- CrMnPGe (Cm), -2% uniaxial strain along [100]: DFT-PBEsol (remark: doubtful) lattice constant a 4.963 Å, cell parameter along the b axis 2.938 Å, unit-cell parameter c 6.750 Å, volumetric mass density 7.105 g/cc, mean nearest-neighbour distance 2.315 Å, minimum distance from Mn to its nearest neighbors 2.254 Å
- SmMn₁₂C₆ (R3̄m): DFT-PBE lattice constant a 9.286 Å, unit-cell parameter c 7.561 Å
- TiMoN₂ (C2/m): DFT-PBEsol lattice constant a 9.812 Å, cell parameter along the b axis 5.657 Å, unit-cell parameter c 5.537 Å, volumetric mass density 7.427 g/cc, mean nearest-neighbour distance 2.128 Å, conventional unit cell angle β 90.01 deg
- δ3-MoN, +0.75% biaxial strain parallel to (0001): DFT (r2SCAN) lattice constant a 5.792 Å, unit-cell parameter c 5.614 Å, volumetric mass density 8.955 g/cc, mean nearest-neighbour distance 2.147 Å, minimum distance from Mo to its nearest neighbors 2.134 Å, first-shell Mo bond distance (max.) 2.228 Å [lab value: unstrained MoN (hexagonal): density 9.2 g/cm³ (298 K); unstrained MoN (hexagonal, P63mc): a = 5.725, c = 5.608 Å (superstructure cell with doubled axes)]